| compound | system | method | remark | result |
|---|---|---|---|---|
| amorphous In-Ga-Zn oxide (In:Ga:Zn = 4:1:1) | O atom (bonded to 3 In and 1 Zn; 3.98 Å from the defect) at interstitial H (charge +1; as a hydroxyl; nearest metals In at 2.5 Å, Zn at 2.5 Å, In at 2.6 Å, In at 2.8 Å and In at 3.0 Å) | r2SCAN | not checked against measurements; a learned potential made the glass; without the cell's charged background, about 0.2 eV higher per unit of positive charge; with the core hole its sign may differ | initial-state O 1s binding-energy shift (relative to its element's mean in the defect-free film) 0.53 eV; initial-state O 1s binding-energy shift (relative to the same atom without the defect) 0.10 eV |
| amorphous 1:2:1 indium-gallium-zinc oxide | O atom (bonded to 3 In and 1 Ga; 2.78 Å from the defect) at an O vacancy with two H 2.2 and 4.7 Å away (charge +2; as one H on metal and a hydroxyl; the missing O was bonded to 2 In, 1 Ga and 1 Zn; the metals nearest to the vacant site are Zn at 2.0 Å, Ga at 2.1 Å, In at 2.5 Å, In at 2.9 Å and Ga at 3.2 Å) | r2SCAN | not checked against measurements; a learned potential made the glass; without the cell's charged background, about 0.2 eV higher per unit of positive charge; with the core hole its sign may differ | initial-state O 1s binding-energy shift (relative to its element's mean in the defect-free film) 0.43 eV; initial-state O 1s binding-energy shift (relative to the same atom without the defect) 0.28 eV |
| amorphous 5:1:6 indium-gallium-zinc oxide | O atom (bonded to 1 In and 3 Zn; 3.24 Å from the defect) at an O vacancy holding two H (charge 0; as two H on metals; the missing O was bonded to 1 In and 2 Zn; nearest metals Zn at 1.9 Å, In at 2.1 Å, Zn at 2.1 Å, Zn at 2.8 Å and Zn at 3.0 Å) | r2SCAN | not checked against measurements; a learned potential made the glass; includes a lasting rearrangement of the glass; with the core hole its sign may differ | initial-state O 1s binding-energy shift (relative to its element's mean in the defect-free film) -0.07 eV; initial-state O 1s binding-energy shift (relative to the same atom without the defect) 0.15 eV |
| amorphous In-Ga-Zn oxide (In:Ga:Zn = 1:4:1) | O atom (bonded to 3 Ga; 3.60 Å from the defect) at an O vacancy (charge +2; the missing O was bonded to 2 Ga and 1 Zn; nearest metals Ga at 2.3 Å, Zn at 2.4 Å, Ga at 2.6 Å, Ga at 3.5 Å and Ga at 3.6 Å) | r2SCAN | not checked against measurements; a learned potential made the glass; without the cell's charged background, about 0.2 eV higher per unit of positive charge; with the core hole its sign may differ | initial-state O 1s binding-energy shift (relative to its element's mean in the defect-free film) 0.79 eV; initial-state O 1s binding-energy shift (relative to the same atom without the defect) 0.04 eV |
| amorphous gallium zinc oxide with an atomic Ga:Zn ratio of 2:1 | O atom (bonded to 2 Ga and 1 Zn; to 2 Ga without the defect; 3.97 Å from the defect) at interstitial H (charge +1; as a hydroxyl; nearest metals Ga at 2.3 Å, Zn at 2.6 Å, Zn at 2.6 Å, Ga at 3.1 Å and Zn at 3.1 Å) | r2SCAN | not checked against measurements; a learned potential made the glass; without the cell's charged background, about 0.2 eV higher per unit of positive charge; with the core hole its sign may differ | initial-state O 1s binding-energy shift (relative to its element's mean in the defect-free film) -0.27 eV; initial-state O 1s binding-energy shift (relative to the same atom without the defect) 0.58 eV |
| amorphous indium zinc oxide with an atomic In:Zn ratio of 2:1 | O atom (bonded to 4 In; 2.77 Å from the defect) at an O vacancy holding one H (charge -1; as H on metal; the missing O was bonded to 3 In and 1 Zn; nearest metals In at 1.9 Å, In at 2.1 Å, In at 2.6 Å, Zn at 2.7 Å and In at 2.9 Å) | r2SCAN | not checked against measurements; a learned potential made the glass; it may ionize in a larger cell; metals trap two of the electrons, and in HSE06 such forms are almost never as stable as charge +1; without the cell's charged background, about 0.2 eV higher per unit of positive charge; with the core hole its sign may differ | initial-state O 1s binding-energy shift (relative to its element's mean in the defect-free film) -0.05 eV; initial-state O 1s binding-energy shift (relative to the same atom without the defect) -0.19 eV |
| amorphous gallium zinc oxide with an atomic Ga:Zn ratio of 1:2 | O atom (bonded to 1 Ga and 2 Zn; 2.72 Å from the defect) at an O vacancy (charge 0; the missing O was bonded to 3 Ga and 1 Zn; nearest metals Ga at 1.6 Å, Ga at 1.7 Å, Ga at 2.1 Å, Zn at 2.4 Å and Ga at 3.1 Å) | r2SCAN | not checked against measurements; a learned potential made the glass; with the core hole its sign may differ | initial-state O 1s binding-energy shift (relative to its element's mean in the defect-free film) 0.01 eV; initial-state O 1s binding-energy shift (relative to the same atom without the defect) -0.02 eV |
| amorphous indium gallium oxide with an atomic In:Ga ratio of 1:2 | O atom (bonded to 2 In and 1 Ga; 2.30 Å from the defect) at interstitial H (charge +1; as a hydroxyl; nearest metals Ga at 2.4 Å, In at 2.6 Å, Ga at 3.1 Å, Ga at 3.2 Å and In at 3.2 Å) | r2SCAN | not checked against measurements; a learned potential made the glass; includes a lasting rearrangement of the glass; without the cell's charged background, about 0.2 eV higher per unit of positive charge; with the core hole its sign may differ | initial-state O 1s binding-energy shift (relative to its element's mean in the defect-free film) 0.30 eV; initial-state O 1s binding-energy shift (relative to the same atom without the defect) 0.13 eV |
| amorphous indium gallium oxide with an atomic In:Ga ratio of 1:1 | O atom (bonded to 2 In and 2 Ga; 3.89 Å from the defect) at interstitial H (charge -1; as a hydroxyl; nearest metals Ga at 2.3 Å, Ga at 2.6 Å, In at 2.6 Å, Ga at 2.6 Å and In at 2.7 Å) | r2SCAN | not checked against measurements; a learned potential made the glass; metals trap two of the electrons, and in HSE06 such forms are almost never as stable as charge +1; includes a lasting rearrangement of the glass; without the cell's charged background, about 0.2 eV higher per unit of positive charge; with the core hole its sign may differ | initial-state O 1s binding-energy shift (relative to its element's mean in the defect-free film) 0.34 eV; initial-state O 1s binding-energy shift (relative to the same atom without the defect) 0.43 eV |
| amorphous indium zinc oxide with an atomic In:Zn ratio of 5:1 | O atom (bonded to 3 In; 2.98 Å from the defect) at an O vacancy with one H 3.7 Å away (charge -1; as H on metal; the missing O was bonded to 3 In; the metals nearest to the vacant site are In at 1.9 Å, In at 2.0 Å, In at 2.4 Å, In at 2.7 Å and Zn at 4.0 Å) | r2SCAN | not checked against measurements; a learned potential made the glass; the structure isn't a minimum in HSE06; it may ionize in a larger cell; metals trap two of the electrons, and in HSE06 such forms are almost never as stable as charge +1; without the cell's charged background, about 0.2 eV higher per unit of positive charge; with the core hole its sign may differ | initial-state O 1s binding-energy shift (relative to its element's mean in the defect-free film) -0.34 eV; initial-state O 1s binding-energy shift (relative to the same atom without the defect) 0.10 eV |
| amorphous 3:1:2 indium-gallium-zinc oxide | O atom (bonded to 3 In and 1 Ga; 3.06 Å from the defect) at an O vacancy holding one H (charge -1; as H on metal; the missing O was bonded to 1 In and 2 Zn; nearest metals Zn at 1.8 Å, Zn at 2.0 Å, In at 2.1 Å, In at 3.3 Å and Ga at 3.4 Å) | r2SCAN | not checked against measurements; a learned potential made the glass; it may ionize in a larger cell; metals trap two of the electrons, and in HSE06 such forms are almost never as stable as charge +1; without the cell's charged background, about 0.2 eV higher per unit of positive charge; with the core hole its sign may differ | initial-state O 1s binding-energy shift (relative to its element's mean in the defect-free film) 0.42 eV; initial-state O 1s binding-energy shift (relative to the same atom without the defect) 0.01 eV |
| amorphous In-Ga-Zn oxide (In:Ga:Zn = 2:3:1) | O atom (bonded to 2 Ga and 1 Zn; 3.38 Å from the defect) at interstitial H (charge +1; as a hydroxyl; nearest metals Ga at 2.3 Å, In at 2.6 Å, In at 2.7 Å, In at 2.9 Å and In at 2.9 Å) | r2SCAN | not checked against measurements; a learned potential made the glass; without the cell's charged background, about 0.2 eV higher per unit of positive charge; with the core hole its sign may differ | initial-state O 1s binding-energy shift (relative to its element's mean in the defect-free film) 0.05 eV; initial-state O 1s binding-energy shift (relative to the same atom without the defect) 0.09 eV |
| amorphous indium gallium oxide with an atomic In:Ga ratio of 1:5 | O atom (bonded to 3 Ga; 2.90 Å from the defect) at an O vacancy (charge 0; the missing O was bonded to 4 Ga; nearest metals Ga at 1.5 Å, Ga at 2.0 Å, Ga at 2.3 Å, Ga at 2.4 Å and Ga at 3.3 Å) | r2SCAN | not checked against measurements; a learned potential made the glass; with the core hole its sign may differ | initial-state O 1s binding-energy shift (relative to its element's mean in the defect-free film) -0.06 eV; initial-state O 1s binding-energy shift (relative to the same atom without the defect) 0.17 eV |
| amorphous In-Ga-Zn oxide (In:Ga:Zn = 5:1:3) | O atom (bonded to 2 In and 2 Zn; 2.87 Å from the defect) at an O vacancy (charge +2; the missing O was bonded to 3 In and 1 Zn; nearest metals Zn at 2.2 Å, In at 2.4 Å, In at 2.5 Å, In at 2.6 Å and In at 3.0 Å) | r2SCAN | not checked against measurements; a learned potential made the glass; without the cell's charged background, about 0.2 eV higher per unit of positive charge; with the core hole its sign may differ | initial-state O 1s binding-energy shift (relative to its element's mean in the defect-free film) 0.71 eV; initial-state O 1s binding-energy shift (relative to the same atom without the defect) 0.43 eV |
| amorphous 3:2:1 indium-gallium-zinc oxide | O atom (bonded to 1 In, 1 Ga and 1 Zn; 3.81 Å from the defect) at interstitial H (charge -1; as a hydroxyl; nearest metals In at 2.4 Å, Zn at 2.4 Å, In at 2.5 Å, Ga at 2.6 Å and In at 3.1 Å) | r2SCAN | not checked against measurements; a learned potential made the glass; metals trap two of the electrons, and in HSE06 such forms are almost never as stable as charge +1; without the cell's charged background, about 0.2 eV higher per unit of positive charge; with the core hole its sign may differ | initial-state O 1s binding-energy shift (relative to its element's mean in the defect-free film) 0.29 eV; initial-state O 1s binding-energy shift (relative to the same atom without the defect) 0.30 eV |
| amorphous indium gallium oxide with an atomic In:Ga ratio of 2:1 | O atom (bonded to 2 In and 1 Ga; 3.73 Å from the defect) at interstitial H (charge -1; as a hydroxyl; nearest metals In at 2.6 Å, In at 2.8 Å, In at 2.8 Å, In at 2.8 Å and Ga at 2.8 Å) | r2SCAN | not checked against measurements; a learned potential made the glass; metals trap two of the electrons, and in HSE06 such forms are almost never as stable as charge +1; includes a lasting rearrangement of the glass; without the cell's charged background, about 0.2 eV higher per unit of positive charge; with the core hole its sign may differ | initial-state O 1s binding-energy shift (relative to its element's mean in the defect-free film) 0.05 eV; initial-state O 1s binding-energy shift (relative to the same atom without the defect) 0.20 eV |
| amorphous 1:1:4 indium-gallium-zinc oxide | O atom (bonded to 2 In and 2 Zn; 3.41 Å from the defect) (the lower in shift of 2 such) at an O vacancy (charge +2; the missing O was bonded to 1 In, 1 Ga and 2 Zn; nearest metals Zn at 2.6 Å, In at 2.6 Å, Ga at 2.7 Å, Zn at 2.8 Å and Ga at 3.2 Å) | r2SCAN | not checked against measurements; a learned potential made the glass; without the cell's charged background, about 0.2 eV higher per unit of positive charge; with the core hole its sign may differ | initial-state O 1s binding-energy shift (relative to its element's mean in the defect-free film) -0.33 eV; initial-state O 1s binding-energy shift (relative to the same atom without the defect) -0.32 eV |
| amorphous 1:3:6 indium-gallium-zinc oxide | O atom (bonded to 1 Ga and 2 Zn; 3.13 Å from the defect) at an O vacancy (charge +2; the missing O was bonded to 1 Ga and 3 Zn; nearest metals Zn at 2.0 Å, Zn at 2.0 Å, Ga at 2.2 Å, Zn at 2.8 Å and Ga at 3.0 Å) | r2SCAN | not checked against measurements; a learned potential made the glass; includes a lasting rearrangement of the glass; without the cell's charged background, about 0.2 eV higher per unit of positive charge; with the core hole its sign may differ | initial-state O 1s binding-energy shift (relative to its element's mean in the defect-free film) 0.04 eV; initial-state O 1s binding-energy shift (relative to the same atom without the defect) -0.09 eV |
| amorphous 3:1:1 indium-gallium-zinc oxide | O atom (bonded to 2 In and 2 Zn; 3.33 Å from the defect) at interstitial H (charge -1; as H on metal; nearest metals Zn at 1.6 Å, In at 1.9 Å, In at 2.3 Å, Zn at 3.0 Å and Zn at 3.5 Å) | r2SCAN | not checked against measurements; a learned potential made the glass; usually not the lowest form at this charge; without the cell's charged background, about 0.2 eV higher per unit of positive charge; with the core hole its sign may differ | initial-state O 1s binding-energy shift (relative to its element's mean in the defect-free film) -0.12 eV; initial-state O 1s binding-energy shift (relative to the same atom without the defect) -0.10 eV |
| a-InGaZnO₄ at a low density of 5.53 g/cm³ | O atom (bonded to 3 In; to 4 In without the defect; 2.58 Å from the defect) at an O vacancy with one H 3.2 Å away (charge -1; as H on metal; the missing O was bonded to 3 In and 1 Ga; the metals nearest to the vacant site are Zn at 1.4 Å, In at 1.8 Å, In at 2.3 Å, Ga at 3.0 Å and Ga at 3.5 Å) | r2SCAN | not checked against measurements; a learned potential made the glass; metals trap two of the electrons, and in HSE06 such forms are almost never as stable as charge +1; includes a lasting rearrangement of the glass; without the cell's charged background, about 0.2 eV higher per unit of positive charge; with the core hole its sign may differ | initial-state O 1s binding-energy shift (relative to its element's mean in the defect-free film) 0.12 eV; initial-state O 1s binding-energy shift (relative to the same atom without the defect) 0.28 eV |
| amorphous gallium zinc oxide with an atomic Ga:Zn ratio of 5:1 | O atom (neighbours Ga at 1.86 Å (which has 4 O), Ga at 1.86 Å (4 O), Ga at 1.90 Å (4 O)), defect-free, quenched sample 7 | r2SCAN | not checked against measurements; a learned potential made the glass | initial-state O 1s binding-energy shift (relative to its element's mean in the defect-free film) 0.11 eV |
| amorphous indium zinc oxide with an atomic In:Zn ratio of 1:5 | O atom (bonded to 1 In and 2 Zn; 1.76 Å from the defect) at interstitial H (charge +1; as a hydroxyl; nearest metals Zn at 2.2 Å, Zn at 2.4 Å, Zn at 2.4 Å, Zn at 2.7 Å and In at 2.7 Å) | r2SCAN | not checked against measurements; a learned potential made the glass; includes a lasting rearrangement of the glass; without the cell's charged background, about 0.2 eV higher per unit of positive charge; with the core hole its sign may differ | initial-state O 1s binding-energy shift (relative to its element's mean in the defect-free film) -0.16 eV; initial-state O 1s binding-energy shift (relative to the same atom without the defect) 0.45 eV |
| amorphous gallium zinc oxide with an atomic Ga:Zn ratio of 1:1 | O atom (bonded to 2 Ga and 2 Zn; 3.64 Å from the defect) at interstitial H (charge -1; as H on metal; nearest metals Zn at 1.6 Å, Zn at 1.8 Å, Ga at 2.9 Å, Zn at 3.2 Å and Zn at 3.3 Å) | r2SCAN | not checked against measurements; a learned potential made the glass; usually not the lowest form at this charge; without the cell's charged background, about 0.2 eV higher per unit of positive charge; with the core hole its sign may differ | initial-state O 1s binding-energy shift (relative to its element's mean in the defect-free film) 0.58 eV; initial-state O 1s binding-energy shift (relative to the same atom without the defect) 0.14 eV |
| amorphous 2:1:3 indium-gallium-zinc oxide | O atom (bonded to 1 In and 3 Zn; 2.81 Å from the defect) at an O vacancy holding two H (charge 0; as two H on metals; the missing O was bonded to 3 In and 1 Zn; nearest metals In at 2.0 Å, In at 2.1 Å, Zn at 2.5 Å, In at 2.6 Å and Zn at 3.2 Å) | r2SCAN | not checked against measurements; a learned potential made the glass; with the core hole its sign may differ | initial-state O 1s binding-energy shift (relative to its element's mean in the defect-free film) 0.32 eV; initial-state O 1s binding-energy shift (relative to the same atom without the defect) -0.21 eV |